Calculated properties

## Ba8(O2)9 [Fmmm], start: HSE06
derived from G0W0@HSE06 results
widening of HSE06's gap by G0W0: 0.72 eV